Computed values

With r²SCAN, we obtain for Ni2SnPb7 in C2 (remark: doubtful: the cell and its end members may not have kept one structure) a formation energy referenced to the I4/mmm phases of NiSn4 and NiPb4 of 3.341 meV atom⁻¹.